Simulation summary

Task: estimate the r2SCAN+U result for Mg2Mn(PO4)2 (P2_1/c).
Answer: pressure shift rate of the highest-frequency vibrational mode 5.6 cm-1/GPa, mode Grüneisen parameter of the highest-frequency phonon 0.36, minimum mode Grüneisen parameter for frequencies at or above 50 cm-1 -1.5 and B 72 GPa

Task: estimate the r²SCAN result for Ir2TiAl (I4/mmm).
Answer: pressure shift rate of the highest-frequency vibrational mode 2.3 cm-1/GPa, mode Grüneisen parameter of the highest-frequency phonon 1.69, minimum mode Grüneisen parameter for frequencies at or above 50 cm-1 1.69 and B 251 GPa

Task: estimate the r²SCAN result for bismuth dioxide (C2/c).
Answer: pressure shift rate of the highest-frequency vibrational mode 3.9 cm-1/GPa, mode Grüneisen parameter of the highest-frequency phonon 0.41, minimum mode Grüneisen parameter for frequencies at or above 50 cm-1 -1.2 and B 69 GPa

Task: estimate the r2SCAN+rVV10 result for hexagonal barium bromide.
Answer: pressure shift rate of the highest-frequency vibrational mode 6.6 cm-1/GPa, mode Grüneisen parameter of the highest-frequency phonon 1.50, minimum mode Grüneisen parameter for frequencies at or above 50 cm-1 0.9 and B 33 GPa
In the lab, BaBr2 (Pnma) shows a bulk modulus of 38.6 GPa.

Q: What does r2SCAN+U give for ScMoO4 (Pbcn)?
A: The pressure shift rate of the highest-frequency vibrational mode is 3.1 cm-1/GPa, the mode Grüneisen parameter of the highest-frequency phonon is 0.75, the minimum mode Grüneisen parameter for frequencies at or above 50 cm-1 is -4.7 and the B is 184 GPa.

Task: estimate the r²SCAN result for Ga2Al3O8 (C2/m).
Answer: pressure shift rate of the highest-frequency vibrational mode 5.2 cm-1/GPa, mode Grüneisen parameter of the highest-frequency phonon 1.26, minimum mode Grüneisen parameter for frequencies at or above 50 cm-1 0.26 and B 191 GPa

Task: estimate the r2SCAN+rVV10 result for barium orthothiophosphate (P-3m1).
Answer: pressure shift rate of the highest-frequency vibrational mode 5.0 cm-1/GPa, mode Grüneisen parameter of the highest-frequency phonon 0.33, minimum mode Grüneisen parameter for frequencies at or above 50 cm-1 0.32 and B 40 GPa

Q: What does r²SCAN give for CaCu2O4 (I4_1/a)?
A: The pressure shift rate of the highest-frequency vibrational mode is 4.4 cm-1/GPa, the mode Grüneisen parameter of the highest-frequency phonon is 0.80, the minimum mode Grüneisen parameter for frequencies at or above 50 cm-1 is 0.76 and the B is 125 GPa.